Simulation summary

compound  symmetry  case  method  remark  result
amorphous GeSe2 network  -  one H2O molecule  transition-state theory on r²SCAN+rVV10  not checked against measurements; a learned potential made the glass; may hold only below about 10^3 Pa; uncertain by an order of magnitude or more; a real film may be far more permeable; in some cells a lower path may be missing, or the top is approximate, as no saddle converged, or one of the path's saddles is unconfirmed, so the barrier may be too low  log10 of the permeability in mol/(m s Pa) (dilute gas, 25 °C, median over 5 cells) -16.2
Ru  P63/mmc  randomly placed Ga atoms on Ru sites, 12.0 per 100 lattice sites  GGA-PBEsol  -  typical distance from Ga to the nearest Ga 2.75 Å; typical distance from Ga to the nearest Ru 2.62 Å; typical distance from Ru to the nearest Ru 2.60 Å
Ge(100)-(2×1):H with one H per dimer Ge atom  -  recoil ejection of H from the surface, PKA: outermost H with 1 H–Ge bond to the surface, direction: outward normal, cell: 1.28 nm², temperature: 0 K  r²SCAN molecular dynamics  this method missed its lab check on differences between elements' cohesive energies; from the kinematics of one elastic head-on hit from behind, so not a sputtering threshold  minimum He ion energy to give the threshold recoil 5.01 eV; minimum Ne ion energy to give the threshold recoil 17.8 eV; minimum Ar ion energy to give the threshold recoil 33.6 eV; minimum Kr ion energy to give the threshold recoil 68.6 eV; minimum Xe ion energy to give the threshold recoil 107 eV; minimum electron energy to give the threshold recoil 1.48 keV
amorphous In-Ga oxide (In:Ga = 1:1)  -  O atom (bonded to 1 In and 2 Ga; 3.72 Å from the defect) at interstitial H (charge -1; as a hydroxyl; nearest metals Ga at 2.4 Å, Ga at 2.6 Å, Ga at 2.6 Å, In at 2.7 Å and In at 3.4 Å)  r2SCAN meta-GGA  such values missed their lab check; a learned potential made the glass; metals trap two of the electrons, and in HSE06 such forms are almost never as stable as charge +1  quadrupole coupling C_Q of ¹⁷O 5.27 MHz; field-gradient asymmetry η 0.07
OH-terminated α-cristobalite SiO2(101) bearing 4.9 single Si–OH groups per square nanometer  -  Mo atom (in a molecule with no bond to the surface; bonded to 12 C) of intact adsorbed Mo(C6H6)2, θ = 0.61 nm⁻²  r²SCAN ΔSCF on r²SCAN+rVV10 geometries  not checked against measurements; less sure for a transition metal in a compound  core-level Mo 3d5/2 binding-energy shift (relative to Mo bonded to 12 C in gaseous Mo(C6H6)2) 0.18 eV; initial-state part of the Mo 3d5/2 shift (relative to Mo bonded to 12 C in gaseous Mo(C6H6)2) 0.80 eV; final-state (screening) part of the Mo 3d5/2 shift (relative to Mo bonded to 12 C in gaseous Mo(C6H6)2) -0.62 eV
a single Ni adatom at a B step (with a triangular microfacet) of Pt(111)  -  -  transition-state theory on r²SCAN+rVV10 with PBEsol's prefactor  this method missed its lab check on barriers; the slab's magnetism may be an artefact; the prefactor is assumed, and may be tenfold off  rate per path of descending the step by exchange (25 °C) 300 s⁻¹; rate per path of descending the step by exchange (100 °C) 31000 s⁻¹; rate per path of descending the step by exchange (250 °C) 6e+06 s⁻¹; rate per path of descending the step by exchange (400 °C) 1.1e+08 s⁻¹
CH3Br adsorbed on Si-terminated ZrSi2(021) (axes c < a < b)  -  -  rev-vdW-DF2  -  shortest bond from adsorbate Br to surface Zr 2.87 Å; C-H bond length within the adsorbate 1.09 Å; C-Br bond length within the adsorbate 2.01 Å
bare Au(100) following hydrogen adsorption, 3.0 × 10¹⁴ cm⁻² H added  -  1.34 nm² surface cell  rev-vdW-DF2//r²SCAN+rVV10  r2SCAN+rVV10 missed its lab check on level shifts  work function 5.31 eV; change in work function from the unmodified surface 0.01 eV